Calculated properties

PBEsol predicts that monoclinic K2Rb2CsH5 (C2/m, no. 12) has an average distance from the Rb site to its 5 nearest neighbors of 2.926 Å.